Simulation summary

An N atom (in C3H9AlNO; bonded to 2 H and Al) of the adsorbed product of the step N-AlMe(OiPr)* + NH3 → N-Al(NH2)(OiPr)* + CH4 (earlier: AlMe2(OiPr) monomer binds at N-H and loses Me as CH4) on β-Si3N4(0001) with 6.0 NH2 and 6.0 NH per nm² (coverage 0.67 per nm²) was studied in PBEsol ΔSCF on r²SCAN+rVV10 geometries (remark: not checked against measurements; the product may have lower forms), where its core-level N 1s binding-energy shift (relative to N bonded to 3 H in gaseous NH3) equals -3.98 eV.